DFT results

Co₂B (space group I4/mcm) by DFT (r2SCAN) → dω/dP of the highest-frequency phonon 3.3 cm-1/GPa, Grüneisen parameter γ_i of the highest-wavenumber mode 1.71, minimum phonon Gruneisen parameter with a low-frequency cutoff of 50 cm-1 1.29, elastic bulk modulus 277 GPa
SnHfF₆ (space group Fm3̄m) by DFT (r2SCAN) (remark: has imaginary modes; without LO-TO splitting) → highest optical phonon frequency at Γ 618 cm⁻¹